Simulation summary

vacuum-separated HfO2 (101) slab containing 6 cation planes and constructed from the tetragonal structure (space group P42/nmc), indexed with a = 3.6 Å, b = 3.6 Å, c = 5.2 Å, clean slab, 2 Hf replaced by Lu in the middle layers, with 1 O vacancy, per 45 Å² cell by LDA on r2SCAN+rVV10 geometries (remark: not checked against measurements; includes the doped film's leaving its phase) -> solution energy of Lu taking up bixbyite Lu2O3 and giving off monoclinic HfO2 -0.442 eV per Lu, magnitude of the doping-induced change in the vacuum-level step 0.94 eV